Calculated properties

Calculations on Rh(001) on Bi2O3(010) (bismite structure) with r2SCAN+rVV10 (remark: this method failed a lab check: a work of adhesion's change between two substrates) yield a work of separation of 1.43 J/m², a work of adhesion (at most twice the metal's surface energy) of 1.43 J/m² and a contact angle of 122 degrees. With DFT-HSE06, we obtain for Al in place of Si at the interface of MoSi2(110) on Si(111) (1.95×10¹⁴ per cm²) (remark: the contact is strongly strained; an idealized interface; the same calculation in r2SCAN failed its lab check) an energy relative to the main interface site (in place of Si, in the interior of Si) of 1.29 eV, an energy relative to the main interface site (in place of Si, in the third atomic layer of Si) of 0.99 eV, an energy relative to the main interface site (in place of Si, in the first atomic layer of MoSi2) of 0.00 eV and an energy relative to the main interface site (in place of Si, in the interior of MoSi2) of 0.25 eV. With DFT-r2SCAN, we obtain for the zinc oxide (0001)–AgZn interface an interface energy of 1.13 J/m². With r2SCAN with HSE06 band edges, we obtain for Ni on AlGaN2(0001) (remark: this method failed its lab check) an electron barrier of 2.39 eV and a hole barrier of 1.80 eV. With DFT-r2SCAN, we obtain for the Er$_{0.8}$Ti$_{0.2}$O$_{0.97}$N$_{0.42}$/germanium interface (remark: a learned potential made the glass; this method failed its lab check) an insulator density of 7.825 g/cm³ and an insulator's optical permittivity of 4.629. With r2SCAN+rVV10, we obtain for AgMg(110) on top of 4H-structured silicon carbide (11$\bar{2}$0) (remark: this method failed its lab check) a work of separation of 2.02 J/m², a work of adhesion (at most twice the metal's surface energy) of 2.02 J/m² and a contact angle of 32 degrees. Calculations on the hafnium silicate (101) [I4$_1$/amd]/yttrium fluoride (010) [Pnma] interface with r2SCAN+rVV10 yield a work of separation of 1.06 J/m², a shortest distance across of 2.15 Å and an interface dipole of -0.18 eV. With r2SCAN+rVV10 with HSE06 band edges, we obtain for the PtCoO$_2$(0001) [R$\bar{3}$m]/germanium dioxide (10$\bar{1}$1) [P3$_1$21] interface (remark: this method failed a lab check: a barrier's change between two metals on one substrate) an electron barrier of 0.52 eV and a hole barrier of 4.92 eV. With r2SCAN with hybrid band edges, we obtain for the Al$_{0.9}$Be$_{0.1}$O$_{1.24}$N$_{0.14}$/gallium nitride interface (remark: a learned potential made the glass) a hole barrier of 1.165 eV. With r2SCAN with HSE06 band edges, we obtain for HfNi2Si2 on AlN(10-10) (remark: this method failed its lab check) an electron barrier of 2.11 eV and a hole barrier of 3.50 eV. Calculations on a film of largely disordered AgOs on zirconia, with 2 O/nm² at the interface with DFT-r2SCAN (remark: a learned potential made the glass; this method failed its lab check) yield an effective work function of 4.492 eV. With DFT-r2SCAN, we obtain for the 4H-SiC(000$\bar{1}$)–NbNi$_3$ interface an interface energy of 1.61 J/m². With HSE06 + spin-orbit coupling, we obtain for Al0.75Ga0.25Sb/AlSb on InAs(001) an electron barrier from the first layer into the second of -0.012 eV, a hole barrier from the first layer into the second of 0.118 eV, a calculated first layer's gap of 1.313 eV and a calculated second layer's gap of 1.419 eV. Calculations on Cmc21 Ca3Ti2O7(100) on I4/mmm Sr2ZnN2(001) with r2SCAN+rVV10 yield a work of separation of 1.87 J/m², a shortest distance across of 2.33 Å and an interface dipole of 0.97 eV. Calculations on the silicon(110)–Y$_3$Si$_5$ interface, with interfacial Zn with r2SCAN with HSE06 band edges (remark: this method failed its lab check) yield an electron barrier of 0.50 eV and a hole barrier of 0.62 eV. With r2SCAN with HSE06 band edges, we obtain for a film of largely disordered AuZr on hafnium oxide, with 4.5 O/nm² at the interface (remark: a learned potential made the glass; doubtful) a hole barrier of 4.204 eV. Calculations on the Mo(Cu) alloy at 400 K with DFT-r2SCAN yield a free energy of segregation to grain boundaries of -1.000 eV, a segregation energy at the deepest site of -1.383 eV and a volume added per dissolved atom of -3.151 Å³. Calculations on Pca21 ZrO2(100) on R-3m GeSb2Te4(0001) with r2SCAN+rVV10 with HSE06 band edges yield a valence offset (film less substrate) of -3.14 eV. With DFT-r2SCAN, we obtain for a film of Mo$_3$Y on zirconia (remark: a learned potential made the glass) a work function of the parted electrode of 3.193 eV and a unrelaxed work of separation of 3.643 J/m². With r2SCAN+rVV10, we obtain for C2/m NbSb2(10-1) on Fd-3m LaRh2(111) a work of separation of 2.21 J/m², a shortest distance across of 2.52 Å and a contact potential of 1.62 eV. Calculations on the Sc$_{0.8}$La$_{0.2}$O$_{1.09}$N$_{0.27}$/gallium nitride interface with dielectric-dependent PBE0 (remark: a learned potential made the glass) yield a calculated insulator gap of 4.186 eV. Calculations on HfW2 on 3C-SiC(110) with r2SCAN with HSE06 band edges (remark: this method failed its lab check) yield an electron barrier of 0.71 eV and a hole barrier of 1.51 eV. Calculations on Cmc21 WP2(111) on Pnma Sb2S3(100) with r2SCAN+rVV10 with HSE06 band edges (remark: this method failed a lab check: a barrier's change between two metals on one substrate) yield an electron barrier of 0.89 eV and a hole barrier of 0.90 eV. Calculations on F-43m CdSe(110) on I-42d CuGaTe2(110) with r2SCAN+rVV10 with dielectric-dependent hybrid r2SCAN band edges (remark: this method missed its lab check) yield a conduction offset (film less substrate) of -0.75 eV. Calculations on the zinc oxide (10$\bar{1}$0)–Hf$_3$Rh$_5$ interface with r2SCAN with HSE06 band edges (remark: this method failed its lab check) yield an electron barrier of -0.32 eV and a hole barrier of 2.82 eV. With r2SCAN+rVV10 with HSE06 band edges, we obtain for the strontium hafnate (101) [Pnma]/strontium oxide (100) [Fm$\bar{3}$m] interface a valence offset (film less substrate) of 0.26 eV and a conduction offset (film less substrate) of 1.23 eV. Calculations on Zn$_{0.4375}$Mg$_{0.5625}$Se/cadmium sulfide, strained to InP (001) with HSE06 + spin-orbit coupling yield an electron barrier from the first layer into the second of -0.920 eV, a hole barrier from the first layer into the second of 0.169 eV, a calculated first layer's gap of 2.843 eV and a calculated second layer's gap of 2.092 eV. With r2SCAN+rVV10, we obtain for F-43m InAs(110) on Fm-3m CsH(100) a work of separation of 0.46 J/m², a shortest distance across of 1.81 Å and an interface dipole of 1.91 eV. Calculations on ErGa2 on ZnO(000-1) with DFT-r2SCAN yield an interface energy of -3.54 J/m². With r2SCAN+rVV10 with HSE06 band edges, we obtain for the BaB$_2$Se$_6$(001) [Cmce]/CdZnTe$_2$(100) [P$\bar{4}$m2] [zincblende (110)] interface a valence offset (film less substrate) of -0.72 eV and a conduction offset (film less substrate) of 0.34 eV. Calculations on the Bi$_2$GeTe$_4$(0001) [R$\bar{3}$m]/lead fluoride (111) [Fm$\bar{3}$m] interface with r2SCAN+rVV10 yield a work of separation of 0.34 J/m², a shortest distance across of 3.56 Å and an interface dipole of 0.04 eV. With r2SCAN+rVV10, we obtain for the Ga$_2$AsP(001) [P$\bar{4}$m2] [zincblende (100)]/indium sulfide (001) [I4$_1$/amd] interface a work of separation of 1.50 J/m², a shortest distance across of 2.26 Å and an interface dipole of -1.04 eV.